[PBE] rhombohedral ZnWF6 (#148): density of states within about 0.2 eV of the Fermi level = 1.624 states/eV per atom
[PBEsol] hexagonal Pd2PtNiGe2 (#187): density of states within about 0.2 eV of the Fermi level = 0.524 states/eV per atom
[r²SCAN] TaSi2CGe2 (P3m1): density of states within about 0.2 eV of the Fermi level = 0.314 states/eV per atom
[PBE] Hf2W2C3 (R-3m), +1.5% uniaxial strain along [0001]: density of states within about 0.2 eV of the Fermi level = 0.484 states/eV per atom, energy relative to the unstrained cell = 2.757 meV/atom, uniaxial stress, positive in tension = 4.555 GPa
[PBEsol] rock-salt HfN (#225): density of states within about 0.2 eV of the Fermi level = 0.294 states/eV per atom, mean Fermi velocity = 11.17 10⁵ m/s
[PW91] orthorhombic Mn2PtNi5 (#65), uniaxial strain ∥ [100]: +2%: density of states within about 0.2 eV of the Fermi level = 0.915 states/eV per atom, spin polarisation near the Fermi level = 4.36 %, largest spin moment on one atom = 3.350 μB
[PBEsol] MgSnAs2 (R3m), +1.5% uniaxial strain along [0001] (remark: doubtful): density of states within about 0.2 eV of the Fermi level = 0.076 states/eV per atom
[PBEsol] cubic Pd (#229): density of states within about 0.2 eV of the Fermi level = 1.244 states/eV per atom, mean Fermi velocity = 4.918 10⁵ m/s
[r²SCAN] L12 Ni3Pd (Pm-3m), spins ferromagnetic: density of states within about 0.2 eV of the Fermi level = 1.293 states/eV per atom, spin polarisation near the Fermi level = -79.87 %, largest spin moment on one atom = 0.809 μB
[r²SCAN] MoRu (R-3m), on the lattice of TaRu: density of states within about 0.2 eV of the Fermi level = 1.480 states/eV per atom, mean Fermi velocity = 4.467 10⁵ m/s
[r²SCAN] rock-salt LaTe (#225), +1.5% equibiaxial strain in (110), other strain components zero: density of states within about 0.2 eV of the Fermi level = 0.712 states/eV per atom, mean Fermi velocity = 6.343 10⁵ m/s, energy relative to the unstrained cell = 5.999 meV/atom, mean in-plane stress, positive in tension = 1.810 GPa
[PBE] tetragonal PbHg3SeTe3 (#123), under 6 GPa: density of states within about 0.2 eV of the Fermi level = 0.383 states/eV per atom
[LDA] tetragonal Sb2AlAs3 (#119), lattice parameters set to In2AlAs3 values: density of states within about 0.2 eV of the Fermi level = 0.405 states/eV per atom
[PBEsol] TiS2 (P-3m1), +3% biaxial strain in the (0001) plane (remark: doubtful): density of states within about 0.2 eV of the Fermi level = 0.160 states/eV per atom
[LDA] trigonal HfPtSe4 (#164): density of states within about 0.2 eV of the Fermi level = 0.118 states/eV per atom
[vdW-DF2] monoclinic TiPtTe4 (#10), under 6 GPa: density of states within about 0.2 eV of the Fermi level = 0.530 states/eV per atom, spin polarisation near the Fermi level = 21.01 %, largest spin moment on one atom = 0.185 μB